DFT results

Task: estimate the RPBE result for Cu segregated at the Σ5 (310)[001] symmetric tilt grain boundary in bcc W (A = 0.79 nm² per solute) (remark: the same calculation in r2SCAN missed its lab check).
Answer: segregation energy at the most stable site, relative to a substitutional site in bulk W (negative = favorable segregation) -0.65 eV